Calculated properties

We ran TASK on V_O near the m-ZrO2(001)/a-SiO2 interface (at a depth of 4.9 Å in amorphous SiO2 from interface 1, 2-fold coordinated by Si) (remark: one site in one model; a metastable level in HSE06; the same calculation in HSE06 missed its lab check) and found that its thermodynamic transition level ε(+2/+1) referenced to the valence band maximum of monoclinic ZrO2 is 1.35 eV and its thermodynamic transition level ε(+1/0) referenced to the valence band maximum of monoclinic ZrO2 is 0.84 eV.